First-principles data

## SnGe3 [I-42d], substitutional Sb impurity at the Sn site, on 1 of 8 sublattice sites
vdW-DF-C09 results
remark: doubtful: it includes the strain energy of another functional's geometry
energy of substitution: 0.5 eV

## HfZr2Ga2 [P4/mbm]
HSE12s results
average DOS within approximately ±0.4 eV of the Fermi level: 0.869 states/eV per atom

## Ni2B (dinickel boride) [I4/mcm], substitutional Cd impurity at the Ni site, on 1 of 16 sublattice sites
rMS-RPBEl results
average DOS within approximately ±0.4 eV of the Fermi level: 0.587 states/eV per atom

## YScO2 [R-3m], (11-20) face, d_slab = 10.6 Å
HSE12s results
calculated bandgap: 0.0 eV

## InBSb2 [P3m1]
MS-B86bl results
average DOS within approximately ±0.4 eV of the Fermi level: 0.260 states/eV per atom

## TiHf2NbC4 [R3m], (11-20) surface, 8.0 Å film
HSE06 hybrid DFT results
vacuum work function: 3.7 eV

## Mg3Cd3S4Te2 [P3m1]
MGGAC results
calculated largest energy gap near the Fermi level: 1.024 eV
calculated gap between the highest occupied and lowest unoccupied levels: 1.024 eV

## AgIn12Bi6 [R-3]
DFT (PBEsol) results
frequency of the lowest Γ-point optical mode (negative values denote imaginary frequencies): 11.52 cm-1

## NbIrZn [P-62m], substitutional Li impurity at the Zn site, on 1 of 9 sublattice sites
r2SCAN meta-GGA results
energy of substitution: 0.7 eV

## BiTeSe4 [P-1]
rVV10 results
cell length a: 4.030 Å
lattice constant b: 6.541 Å
lattice parameter c: 7.084 Å

## Ga2GeS [I-42d]
SevenNet-0 (machine-learned potential) results
elastic stiffness coefficient c44: 7.93 GPa
VRH Poisson's ratio: 0.408
longitudinal wave speed c_L in a polycrystal: 3.454 km s⁻¹
transverse wave speed c_T in a polycrystalline solid: 1.361 km s⁻¹
Debye characteristic temperature from elastic data: 161.7 K

## Ti5Si3 (pentatitanium trisilicide) [P63/mcm], substitutional Co impurity at the Si site, on 1 of 12 sublattice sites
DFT (PBEsol) results
remark: doubtful
energy of substitution: 2.0 eV

## AgSnSb [F-43m], (110) face, d_slab = 7.1 Å
DFT-LDA results
remark: doubtful
vacuum work function: 4.6 eV

## ScGaN2 [R-3m], (10-10) face, d_slab = 4.5 Å
HSE06 hybrid DFT results
calculated bandgap: 0.8 eV

## YPdGa2 [Cmcm]
r2SCAN meta-GGA results
cell length a: 4.410 Å
lattice constant b: 10.11 Å
lattice parameter c: 6.576 Å
crystal density: 7.585 g/cc
average nearest-neighbor distance ⟨d_NN⟩: 2.678 Å
shortest nearest-neighbor distance: 2.566 Å

## K2IrBr6 (potassium hexabromoiridate) [C2/m], neutral K vacancy, calculated in a cell of 36 atoms
r2SCAN meta-GGA results
average DOS within approximately ±0.4 eV of the Fermi level: 0.562 states/eV per atom
electron spin polarization in an energy window around E_F: -51.03 %
highest spin magnetic moment among all atomic sites: 0.688 μ_B

## HfCl2Br2 [P2/c], substitutional Te impurity at the Br site, on 1 of 12 sublattice sites
r2SCAN meta-GGA results
remark: doubtful: it includes the strain energy of another functional's geometry
energy of substitution: 2.7 eV

## HgAsP [P3m1], substitutional Sn impurity at the P site, on 1 of 9 sublattice sites
HSE06+D3(BJ) results
calculated gap between the highest occupied and lowest unoccupied levels: 0.000 eV

## NbCoAs [Pnma], (010) face, d_slab = 7.4 Å
DFT (PBEsol) results
surface energy: 2.3 J/m^2

## La2Au3 [I4/mmm], In substituting for Au (next to 6 Au and 8 La), 1 in 15
r2SCAN meta-GGA results
average DOS within approximately ±0.4 eV of the Fermi level: 0.575 states/eV per atom

## InSbSe2 [R-3m], (11-20) face, d_slab = 10.4 Å
DFT-LDA results
vacuum work function: 4.3 eV

## La2ScFeO6 [P-1], neutral Li interstitial, 30-atom cell
HSE06 hybrid DFT results
remark: not the ground state; doubtful
calculated largest energy gap near the Fermi level: 1.211 eV

## BaSr8As6 [R-3], neutral interstitial As, calculated in a cell of 30 atoms
DD-PBE0 results
calculated largest energy gap near the Fermi level: 0.793 eV
calculated gap between the highest occupied and lowest unoccupied levels: 0.000 eV

## Fr2NiCl6 [Fm-3m]
DFT (PBEsol) results
bulk modulus B_0: 11 GPa

## Rb2NaTlF6 [Fm-3m]
r2SCAN+D3(BJ) results
calculated largest energy gap near the Fermi level: 4.441 eV
calculated gap between the highest occupied and lowest unoccupied levels: 4.441 eV

## HfCoAl [P31m], neutral antisite Hf on the Al sublattice, calculated in a cell of 27 atoms
vdW-DF-cx results
average DOS within approximately ±0.4 eV of the Fermi level: 0.670 states/eV per atom

## Ca3Sn5 [Cmcm]
r2SCAN meta-GGA results
calculated bandgap: 0.0 eV

## In6GaAlN8 [Pm], neutral In vacancy (site 4 of 6), 32 atoms per supercell, pure elements as reference
r2SCAN meta-GGA results
defect formation energy: 6.3 eV

## PdNi3In6 [P3m1], (11-20) face, d_slab = 4.4 Å
HSE06 hybrid DFT results
calculated bandgap: 0.0 eV

## BaIrNiZn [R3m], (11-20) face, d_slab = 8.5 Å
BEEF-vdW results
average DOS within approximately ±0.2 eV of the Fermi level: 0.809 states/eV per atom

## Ba3RuCu2O9 [P-3m1], neutral H interstitial, 30-atom cell, from the pure elements
DFT (PBEsol) results
remark: doubtful
defect formation energy: -1.1 eV

## SrAg2Zn [R3m]
SevenNet-l3i5 (machine-learned potential) results
frequency of the lowest Γ-point optical mode (negative values denote imaginary frequencies): 56.66 cm-1